First-principles data

scalar-relativistic PBE0 run on an isolated pair of neutral Cl and Sb atoms, lowest electronic state found, head-on collision, by centre-of-mass energy (remark: not checked against measurements) finished: distance of closest approach (at 1 eV) = 1.824 Å, distance of closest approach (at 3 eV) = 1.751 Å, distance of closest approach (at 10 eV) = 1.598 Å, distance of closest approach (at 30 eV) = 1.387 Å, distance of closest approach (at 100 eV) = 1.096 Å, distance of closest approach (at 300 eV) = 0.827 Å